Simulation summary

Compound  Case  Functional  Remark  Bond length Cl-W [Å]  Height above the adsorbate-free surface's top heavy atom [Å]
uncovered (111) face of rhodium  Cl atom (in Cl3W; bonded to W) of the adsorbed product of the step WCl4* → WCl3* + Cl* (earlier: WCl5 dissociates at its bond to Cl), adsorption density 1.01 nm⁻²  r2SCAN+rVV10  the product may have lower forms  2.31  3.8